Computed values

formula & space group & functional & result \\
\hline
tetragonal Al$_{2}$CuIr$_{2}$CrZr$_{2}$ & P$\bar{4}$m2, #115 & r2SCAN & permittivity at 633 nm (ε1) 11; permittivity at 633 nm (ε2) 19 \\
triclinic Yb(IO$_{3}$)$_{3}$·2H$_{2}$O & P$\bar{1}$, #2 & r2SCAN+rVV10 & net moment 0.05 μB/atom \\
rhombohedral SnY$_{8}$Sb$_{3}$Te$_{4}$ & R$\bar{3}$m, #166 & r2SCAN+rVV10 & states at Fermi level with spin-orbit coupling 0.35 per eV per atom \\
HfZrAu2Ga2 & P-6m2 & r2SCAN & interband ε2 (0.5 eV) 0.39; interband ε2 (0.75 eV) 12; interband ε2 (1 eV) 29; interband ε2 (1.25 eV) 21; interband ε2 (1.5 eV) 20; interband ε2 (2 eV) 26 \\
orthorhombic Bi$_{2}$SnMg$_{6}$ & Immm, #71 & r2SCAN+rVV10 & mean interband ε2 from 800 to 2500 nm 5.9 \\
orthorhombic K$_{2}$O$_{2}$ & Cmce, #64 & r2SCAN & field gradient Vzz (K) 3.41 ×10²¹ V/m²; field gradient's asymmetry (K) 0.57; quadrupole coupling size (K) 4.97 MHz; highest NQR line (K) 2.61 MHz; field gradient Vzz (O) 29.9 ×10²¹ V/m²; field gradient's asymmetry (O) 0.06 \\
cubic Pt$_{2}$Tm & Fd$\bar{3}$m, #227 & r2SCAN & reflectance (450 nm) 67 %; reflectance (550 nm) 61 %; reflectance (633 nm) 47 %; reflectance (650 nm) 46 % \\
tetragonal TaTiLaGe$_{2}$ & I$\bar{4}$m2, #119 & r2SCAN & interband ε2 (0.5 eV) 28; interband ε2 (0.75 eV) 20; interband ε2 (1 eV) 17; interband ε2 (1.25 eV) 17; interband ε2 (1.5 eV) 21; interband ε2 (2 eV) 18 \\